* NF3 adsorbed on bare Si0.5Ge0.5(100), with buckled dimers (p(2×2)), coverage 0.82 per nm², intact: r2SCAN+rVV10 (remark: one random arrangement of the alloy; at best metastable, as a reacted form is lower in r2SCAN+rVV10) Bader charge on the adsorbate (net, positive for electron loss) -0.07 e, adsorption-induced vacuum level shift -0.27 eV
* electron-induced cleavage of a free Ru(C$_4$H$_6$)(CO)$_3$ molecule into neutral Ru(C$_4$H$_6$)(CO)$_2$, the CO⁺ fragment ion and 2 outgoing electrons, ligand: butadiene: B2GP-PLYP-D3(BJ)//ωB97X-D3(BJ) (remark: not checked against measurements) thermodynamic energy threshold E$_{thr}$ at 0 K 15.86 eV
* free-standing defect-free graphene with one Au adatom, at 4% biaxial tensile strain, at the relaxed adatom position: r2SCAN+rVV10 Bader effective charge of Au, positive for electron loss -0.05 e, μ_Au (Hirshfeld) 0.75 μ_B, total spin moment M$_{tot}$ 1 μ_B, d$_{min}$(Au–C) 2.27 angstrom
* diamond cubic Si (Fd-3m), interstitial Ta, charge +1, spin 1, about C3v symmetry, nucleus: Si with 4 Si at 2.33 to 2.44 Å and 1 Ta at 2.49 Å, 2.49 Å from the atom with the most spin, mean of 3 alike: HSE06 (remark: the ground state is unsure; sensitive to the k-mesh; the isotropic part lacks core polarization) ²⁹Si principal hyperfine coupling constant (smallest in magnitude) 10.0 MHz, ²⁹Si principal hyperfine coupling constant (intermediate in magnitude) 10.6 MHz, ²⁹Si principal hyperfine coupling constant of largest magnitude 12.8 MHz
* carbon (C) (Fd$\bar{3}$m, cubic), C–As defect pair (C$_\text{i}$–As$_\text{C}$), charge 0, Cs symmetry, local vibrational mode: the 3rd highest of 4 found about its light atoms: PBEsol at r2SCAN's lattice (remark: the defect's name may not fit its relaxed structure; the defect has a further local mode, which wasn't calculated) harmonic vibrational frequency 1452 cm-1
* I atom loss from gas-phase SiHBr$_2$I⁻ to give SiHBr$_2$⁻: ωB97M-V//ωB97X-D3(BJ) (remark: not checked against measurements) dissociation energy D_0 1.55 eV
* lithium–niobium neutral-atom pair in isolation, lowest electronic state found, relative to the separated-atom limit: scalar-relativistic r2SCAN (remark: not checked against measurements) interaction energy at a separation of 0.35 Å 780.8 eV, interaction energy at a separation of 0.4 Å 559.8 eV, interaction energy at a separation of 0.45 Å 407.3 eV, interaction energy at a separation of 0.5 Å 301.5 eV, interaction energy at a separation of 0.6 Å 174.1 eV, interaction energy at a separation of 0.7 Å 106.8 eV
* I-loss channel forming Fe(CO)$_3$⁻ in DEA to gaseous FeI(CO)$_3$: PBE0-D3(BJ)//ωB97X-D3(BJ) (remark: not checked against measurements; a ground state's spin is unsure) thermodynamic energy threshold E$_{thr}$ at 0 K 0.92 eV
* LuPd$_2$Si$_2$ (I4/mmm, tetragonal): r2SCAN (remark: not checked against measurements) percentage Lu s character of the projected density of states at the Fermi level 2 %, Lu p-orbital share of the PDOS at E$_F$ 1 %, Lu-d fraction of the projected DOS at the Fermi energy 26 %, percentage Pd s character of the projected density of states at the Fermi level 3 %, Pd p-orbital share of the PDOS at E$_F$ 3 %, Pd-d fraction of the projected DOS at the Fermi energy 34 %
* Ruddlesden–Popper (RP) compound Sr$_4$Ti$_3$O$_{10}$, (001) film at +2% biaxial strain, space group Aea2: HSE06 on r2SCAN+rVV10 geometries (remark: not checked against measurements) calculated bandgap 3.6 eV
* alpha-quartz silicon dioxide, native Si interstitial (Si$_\text{i}$), total spin moment of 1 μB in the +3 charge state and 0 μB in the +2 charge state: r2SCAN (remark: one charge is never the lowest (negative U); an unsure charge correction; such energies were too low in their lab check) vertical luminescence energy for conduction-band electron capture, initial defect charge +3 4.07 eV, E$_{abs}$ for hole photoemission to the valence band from q = +3 (vertical) 2.54 eV
* monoclinic hafnia, Mo incorporated on the Hf sublattice (Mo$_\text{Hf}$), global-minimum configuration found for each charge state: HSE06 (remark: the supercell may bias an open shell's anisotropy; not checked against measurements) linear strain dependence of the formation energy under in-plane biaxial tension on (001), defect charge -1, Fermi level pinned at the valence band edge -32 meV/%, ∂E$_{form}$/∂ε for [100] uniaxial loading with free lateral relaxation, tensile strain positive, charge -1, Fermi energy at the VBM -61 meV/%
* gas-phase reaction AlBr2I → AlBr2 + I: PBE0-D3(BJ) (remark: not checked against measurements) molar reaction enthalpy at 298 K 319.0 kJ/mol, entropy change of the reaction at 298 K and 1 bar 131 J/(mol K)
* reaction Sc(Cp)* → Sc(cyclo[CCHCHCHCH])* + H* on Al/Sc-terminated Al3Sc(111) precovered with 13.8 Al per nm², 1.16 nm² surface supercell: optB88-vdW//rev-vdW-DF2 (remark: the same calculation in rev-vdW-DF2 missed its lab check on clean surfaces' barriers) activation energy (E$_a$) relative to the adsorbed reactant state 1.69 eV, ΔΔE_TS (covered − clean, each vs. gas phase) 0.75 eV
* Mg-substituted polar orthorhombic Hf$_{0.5}$Zr$_{0.5}$O$_2$ with Mg on 3.12% of cation sites and 1.56% of the O sites vacant to compensate it, film orientation (001), biaxial strain -1%, one Zr$_{16}$Hf$_{15}$MgO$_{63}$ SQS, switching path: uniform, via tetragonal: r2SCAN (remark: not checked against measurements) ΔE$_{sw}$ (switching barrier) 52.2 meV per formula unit, energy of the switched state relative to the initial state, with the dopant sites unchanged 11.3 meV per formula unit, ½ΔP on switching, c-axis component 51.2 μC/cm2
* gaseous C8H22Cl2N2Si3 (SMILES C[Si](C)(C)N1CCN([Si](C)(C)C)[Si]1(Cl)Cl), from the crystal with space group Pbcn, 4 formula units per primitive cell: rev-vdW-DF2 dipole moment 2.60 D, mean Si–Cl bond distance 2.071 angstrom, mean Si–N bond distance 1.733 angstrom, mean Si–C bond distance 1.877 angstrom